Computed values

- hydroxylated α-cristobalite SiO2(101) (single silanols, 4.9 OH/nm²), band of the bend of OH bonded to Si (the lower in wavenumber of 2 such; 2 modes per cell) at the reacting site after the step O-HfCl3* + N2H4 → O-HfCl2(NHNH2)* + HCl (earlier: HfCl4 binds at O-H and loses Cl as HCl), A_cell = 1.6 nm²: r²SCAN+rVV10 (remark: such values missed their lab check in r2SCAN+rVV10; the product may have lower forms; less sure, as it couples to atoms that were held) lower end of the band's harmonic frequency range 825 1/cm, ν̃_harm of the band's highest-wavenumber component 854 1/cm, harmonic vibrational wavenumber for light polarised along the surface normal 854 1/cm, harmonic IR band position for light polarized parallel to the surface 826 1/cm
- IGZO (ZnInGaO4) (R3m), cobalt incorporated on the gallium sublattice (CoGa), neutral defect with 2 unpaired electrons, host modeled as ordered: DFT (r2SCAN) Co off-centering distance d_off 0.05 angstrom
- columbium (Nb), rhenium–vacancy pair (ReNb–VNb), in the energetically most favorable arrangement on its migration route: DFT (PBEsol) (remark: this method missed its lab check) minimum principal component of the elastic dipole tensor (positive = expansive) -13.2 eV, median of the three elastic dipole tensor eigenvalues (positive when the crystal tends to expand) -13.2 eV, P1 (elastic dipole principal values ordered P1 ≥ P2 ≥ P3, positive for dilatation of the crystal) -12.7 eV
- Al(hfac)(CH3)2 adsorbed on Ru(0001), hfac: hexafluoroacetylacetonate: rev-vdW-DF2 (remark: this method missed its lab check; some starts fell apart, so it may be short-lived) adsorption energy (negative values indicate binding) -2.75 eV, ΔE_form, energy zero set by solid Al and CH4, H2O, HF and H2 gases 6.41 eV
- vacuum-separated HfO2 (001) slab containing 6 cation planes and constructed from the nonpolar orthorhombic structure (space group Pbcn), orientation given in the axes of a 4.9 × 5.7 × 5.2 Å cell, both faces clean: HSE06 on r²SCAN+rVV10 geometries (remark: not checked against measurements) γ_surf (mean of both faces) 1.65 J m⁻², ΔE vs. bulk monoclinic (P21/c) 544.4 meV per cation, energy of the parent bulk crystal relative to the bulk monoclinic (P21/c) phase 65.5 meV per cation, magnitude of the vacuum-level offset between the two faces 0.00 eV
- gas-phase dissociation AlCl(OSiH3)⁺ → AlCl + SiH3O⁺ (rearranged): ωB97M-V//ωB97X-D3(BJ) (remark: not checked against measurements) energy of dissociation at 0 K 2.26 eV
- Ti2CN (I41/amd), vacancy-mediated migration of aluminum, ordered alloy, substitutional on the Ti site, paired with a Ti vacancy: RPBE on r²SCAN geometries (remark: the same calculation in r2SCAN missed its lab check) extrinsic diffusion activation energy (fixed vacancy concentration) 3.90 eV
- surface ring cyclo[C(CH2CH3)CH2CH2CH2CH2] on Si-terminated IrSi(011) (in the setting with b < a < c): optB88-vdW//rev-vdW-DF2 (remark: the same calculation in rev-vdW-DF2 missed its lab check) E_f (vs. CH4(g), H2(g)) 3.91 eV
- hydrogen-covered silicon (001)-2×1 surface with its in-plane lattice parameter changed by +1.5%, reaction H* + H* → H2(g) (recombinative desorption; both atoms leave one Si atom) with both atoms from the first of two neighbouring top atoms that aren't dimerised (SiH-H and SiH-H), lateral cell area of 2.44 nm²: HSE06-D3(BJ)//r²SCAN+rVV10 (remark: not checked against measurements; includes a rearrangement after desorption) desorption energy of the gas-phase product -0.06 eV
- amorphous Si3N4 with 4.3 NH2 and 4.3 NH per nm², surface N atom (bonded to 2 H and Si; accepting an H bond from N, donating an H bond to N; 1.0 Å below the surface's top heavy atom; one of 5 alike): r²SCAN+rVV10 (remark: one small patch, and a learned potential made the glass; the surface is metastable, as it has a lower form) interatomic distance between bonded N and H atoms 1.01 angstrom, interatomic distance between bonded N and Si atoms 1.71 angstrom, H···A distance as acceptor A in N–H···A 2.12 angstrom, H-bond distance between its own H and the accepting N atom 2.14 angstrom
- solid C13H36Si4 (SMILES C[Si](C)(C)C([Si](C)(C)C)([Si](C)(C)C)[Si](C)(C)C), crystal of discrete molecules, P213, 4 f.u. per primitive cell: rev-vdW-DF2 mean bond length ⟨d(Si–C)⟩ 1.899 angstrom, nearest H–H distance between neighbouring molecules 2.34 angstrom, intermolecular d_min(C···H) 2.92 angstrom, nearest C–C distance between neighbouring molecules 3.92 angstrom
- the first transition state in the aqueous cleavage of the Si-C bond of Si(OSiH3)3-CH3 (a cluster model of a low-k organosilicate) by water (helped by NH3), 3 further explicit waters, etchant at 1 mol/L, associative path; at this point: Si-O forms and H transfer: B3LYP-D4/C-PCM length of the Si–C bond to the leaving group 1.866 angstrom, magnitude of the imaginary vibrational frequency 516 1/cm, forming Si–O bond distance 1.944 angstrom, entering group–reaction centre–leaving group angle 89 °
- glassy Ga2O3, one He atom, static geometry at the minimum-energy site of one simulation cell, centre 2.44 Å from the closest atom of the guest-free glass, closest contact He···Ga = 2.46 Å: r²SCAN+rVV10 (remark: a learned potential made the glass) ω_harm of the guest (highest mode, fixed host) 420 1/cm, 2nd highest guest harmonic frequency in the frozen-host approximation 300 1/cm, harmonic vibrational frequency of the guest's 3rd highest mode with the glass atoms frozen 210 1/cm
- reaction Mo((CH3)3CN)2Cl2* + BH2* → Mo((CH3)3CN)2Cl* + BH2Cl* on Mo(110): optB88-vdW//rev-vdW-DF2 (remark: this method puts whole depositions too far uphill) reaction energy with each species adsorbed separately 0.82 eV
- a free-standing (-101) film of 8 cation layers cut from monoclinic (P21/c) ZrO2, with 3 NH3 taken up on each face per 35 Å² cell: one-shot HSE06 on r²SCAN+rVV10 orbitals and geometries (remark: not checked against measurements; some molecules are loosely bound and turn easily; sensitive to the arrangement of H) ionization energy shift with respect to the bare film (referenced to the bulk band edge, average of both faces) -2.05 eV
- a-InGaO (In:Ga = 1:2), O atom (bonded to 2 In and 2 Ga at 2.02 to 2.33 Å), undefected host, quenched structure no. 1: DFT (r2SCAN) (remark: such values missed their lab check; a learned potential made the glass; the sign means little, as η is near 1) ¹⁷O quadrupolar coupling constant C_Q 2.55 MHz, EFG asymmetry parameter η 0.95